With BEEF-vdW on rescaled rev-vdW-DF2 geometries, we obtain for Mo(100) with subsurface interstitial H (H coverage 10.1 atoms/nm² (8 per cell), most weakly bound atom at its most stable site 2.15–4.3 Å below the surface, the rest staying adsorbed) (remark: the same calculation in rev-vdW-DF2 missed its lab check on pure metals) an energy relative to adsorbed H of 1.07 eV.